Crystal	Symmetry	Functional	Remark	E_mix (ref. CaO₃ and CaS₃, both Aea2) [meV atom⁻¹]
Ca2S3O3	C2	BEEF-vdW	doubtful: the cell and its end members may not have kept one structure	-193.6